Computed values

CoMn2O3(001) surface (space group Immm, No. 71), 13.4 Å thick film by PBE → vacuum work function 3.39 eV
h-Al2Ti(010) surface, 12.1 Å thick film by PBEsol → vacuum work function 4.33 eV
O4TaW(010) surface (space group Cmmm, No. 65), 14.1 Å thick film by PBEsol → vacuum work function 4.93 eV
hafnium ditelluride (space group P-3m1, No. 164), two-dimensional (2D) nanosheet, 2-layer by r2SCAN → vacuum work function 4.83 eV